α-cristobalite SiO2(101) with 4.9 single silanols per nm², band of the antisymmetric Si-C stretch of CH3 bonded to Si (mixed with the rock of CH3 bonded to Si; one mode per cell) at the reacting site before the step O-SiMe3* + GaMe3 → O-GaMe2* + SiMe4 (earlier: SiMe3(NMe2) binds at O-H and loses NMe2 as HNMe2), 1.6 nm² cell | r2SCAN+rVV10 | avg. bond length (stretching bonds) 1.860 Å | Cartesian spring constant between the bonded atoms along the internuclear axis 15.3 eV/Å²